DFT results

| formula | method | remark | result |
|---|---|---|---|
| Pnma Sb2S3(100) on P-4m2 HgCdTe2(100) [zincblende (110)] | r2SCAN+rVV10 | - | work of separation per unit area 0.21 J/m^2; shortest interatomic distance across the interface 2.72 Å; interface dipole barrier 0.06 eV |
| a-Ta₀.₈Zr₀.₂O₂.₄ on an InAs substrate | r2SCAN with hybrid band edges | a learned potential made the glass; this method failed its lab check | CBO (Ta₀.₈Zr₀.₂O₂.₄ minus InAs) 2.699 eV; VBO (barrier for holes from InAs into Ta₀.₈Zr₀.₂O₂.₄) 2.628 eV |